Calculated properties

zirconium(III) nitride (space group Fm-3m), vacancy-mediated migration of Os, on N's site, paired with a vacancy of N
functional: RPBE on r²SCAN geometries
remark: not checked against measurements; activation energies built on it missed their lab check
3D migration barrier: 2.92 eV
highest saddle-point energy for solute jumps, relative to the most stable solute–vacancy pair: 1.89 eV

anatase titanium(IV) oxide, N substitutional on O, net spin 0 μB at charge +5 and 1 μB at charge +4
functional: DD-r²SCAN
remark: it has rearranged away from the named sites; one charge is never the lowest (negative U); the host also self-traps holes; such values missed their lab check
vertical emission energy for radiative hole capture at charge state +4: 0.71 eV
vertical photoionization energy for hole emission from charge state +5: 3.76 eV

gas-phase dissociative ionization e⁻ + Y(allyl)3 → Y(allyl)2 + allyl⁺ + 2 e⁻
functional: PBE0-D3(BJ)//ωB97X-D3(BJ)
remark: not checked against measurements
0 K thermochemical threshold energy: 11.20 eV

α-phase Al₂O₃(0001) surface after hydroxylation, with an areal density of bridging OH of 15.3 nm⁻², reaction O-H* + (O)2HfCl2* → (O)3HfCl* + HCl (later ligand exchange; following O-H* + HfCl4 → O-HfCl3* + HCl and then O-H* + O-HfCl3* → (O)2HfCl2* + HCl; the grafted Hf is bonded to two O and one OH of the surface), 1.37 nm² cell
functional: transition-state theory on ωB97M-V//r²SCAN+rVV10
remark: r2SCAN+rVV10 missed its lab check on barriers; a lower path may exist; may be largely strain; the products lie above the transition state; the saddle may be that of another motion
log10 of the rate constant in s⁻¹ at 100 °C: -12.4
log10 of the rate constant in s⁻¹ at 200 °C: -6.7
log10 of the rate constant in s⁻¹ at 300 °C: -3.0
log10 of the rate constant in s⁻¹ at 400 °C: -0.4

Mg-doped wurtzite ZnS with Mg on 25% of cation sites, stress-free, one quasi-random Zn36Mg12S48 cell, uniform polarization reversal through the layered hexagonal structure
functional: LDA
remark: the same calculation in r2SCAN+rVV10 missed its lab check; real films switch at far lower fields
intrinsic E_c from the steepest slope of the path (forward): 34.9 MV/cm
backward intrinsic coercive field (maximum-slope estimate from the switching path): 34.7 MV/cm

(001)-oriented polar orthorhombic HfO₂ (space group Pca2_1) between short-circuited titanium-terminated TiN(111) electrodes, 8 cation planes thick, rock-salt TiN strained to fit the film, abrupt single-domain model, polarization counted from cubic fluorite, with 1/2 O removed for each outermost cation at its top interface, at the bottom electrode
functional: PBEsol on r²SCAN+rVV10 geometries
remark: the same calculation in r2SCAN+rVV10 missed its lab check; electrons in the film probably pin an interface's barrier; includes any change in the interface's bonding
change in electron barrier height on polarisation reversal (pointing away from the electrode minus towards it): -0.25 eV

normal Al-O bond in the near-interface region of Al₂O₃ on As-terminated In₀.₅Ga₀.₅As(001), 1.0 Å into the amorphous Al2O3 from interface 1, the upper As-terminated (001) face of In0.5Ga0.5As against Al2O3, total charge 0, reaction: Al-O + HCl → Al-Cl + H-O
functional: RPBE
remark: one path at one site in one model; the bonds that change differ from those named; an end point may not be fully relaxed; more than one step, with one saddle converged; not checked against measurements
energy of the transition state with respect to the neutral site plus free HCl: 2.69 eV

(001)-oriented SrTiO₃/SrZrO₃ perovskite superlattice, 1 and 3 cation planes in turn, stress-free, space group Pc
functional: r²SCAN+rVV10
remark: not checked against measurements
fraction of O character at the top of the valence band: 0.97
Ti character of the CBM: 0.84
O character of the CBM: 0.12

hafnium zirconate (space group Pc), Al-W pair (Al_{Zr}–W_{Hf}), polar orthorhombic phase, Hf and Zr in alternate (001) planes, charge +2, spin 1/2, about C1 symmetry
functional: PBEsol on HSE06 geometries
combined contribution of all aluminum atoms to the net spin magnetisation: -0.01 electrons
combined contribution of all hafnium atoms to the net spin magnetisation: -0.01 electrons
combined contribution of all oxygen atoms to the net spin magnetisation: 1.02 electrons
combined contribution of all tungsten atoms to the net spin magnetisation: 0.00 electrons
combined contribution of all zirconium atoms to the net spin magnetisation: 0.00 electrons

vapor-phase ligand metathesis of PtH(CH₃)(CO)₂ with AlH₃ giving PtH₂(CO)₂ and AlH₂(CH₃)
functional: ωB97M-V on a saddle from the learned potential OrbMol-v2
remark: not checked against measurements; DFT didn't confirm this saddle
relative electronic energy ΔE of the singlet TS (separated reactants as zero): -52.2 kJ mol⁻¹

Si(100)-(2×1):H with one H bonded to each Si of every dimer, band of the bend of CH bonded to two C and Hf (mixed with the C-C stretch of CH bonded to two C and Hf; the 2nd highest in wavenumber of 6 such; 3 modes per cell) at the reacting site after the step Si-H* + Hf(MeCp)2Me(OMe) → Si-Hf(MeCp)2(OMe)* + CH4, 1.2 nm² cell
functional: r²SCAN+rVV10
remark: the product may have lower forms
contrib. of named motion to band: 68 %

gaseous BMe2(NHtBu), name: (tert-butylamino)dimethylborane
functional: binary-encounter-Bethe (BEB) theory on Hartree-Fock orbitals with an ωB97M-V threshold
remark: this method missed its lab check
maximum total electron ionization cross section σ_max: 20.3 Å²

in-plane Sn diffusion along the coincidence interface between Cu(111) and Si-terminated 3C-SiC(111), matched at 13:9 surface cells, rotated by 13.9°, SiC strained by -1.4% and -1.4%
functional: RPBE
remark: the same calculation in r2SCAN missed its lab check; an idealized interface
migration energy of the Sn–vacancy pair on Cu sites along [-101]: 0.91 eV
migration energy of the Sn–vacancy pair on Cu sites along [1-21]: 0.91 eV

surface reaction N₂O_ads → NO_ads + N_ads on Ru(0001) with 5.9 × 10¹⁴ cm⁻² of preadsorbed CH₃, 1.02 nm² cell
functional: rev-vdW-DF2
remark: not checked against measurements
reaction energy for separately adsorbed reactants and products: -2.06 eV

amorphous In-Ga mixed oxide with a molar In-to-Ga ratio of 1:1, O atom (bonded to 2 In and 1 Ga; to 1 In and 2 Ga without the defect; 2.14 Å from the defect) at an O vacancy (charge +2; the missing O was bonded to 3 In and 1 Ga; nearest metals In at 2.1 Å, Ga at 2.2 Å, In at 2.3 Å, In at 2.6 Å and Ga at 3.4 Å)
functional: r2SCAN
remark: such values missed their lab check; a learned potential made the glass; the sign means little, as η is near 1
¹⁷O NMR quadrupolar coupling parameter C_Q: 6.08 MHz
electric field gradient asymmetry parameter: 0.99

isolated Ni adatom at the B-type step (triangular microfacet) on Pt(111)
functional: transition-state theory on RPBE with PBEsol's prefactor
remark: the same calculation in r2SCAN+rVV10 missed its lab check on barriers
jump rate per path parallel to the step at its foot, 25 °C: 3e+07 s⁻¹
jump rate per path parallel to the step at its foot, 100 °C: 2.8e+08 s⁻¹
jump rate per path parallel to the step at its foot, 250 °C: 3.6e+09 s⁻¹
jump rate per path parallel to the step at its foot, 400 °C: 1.5e+10 s⁻¹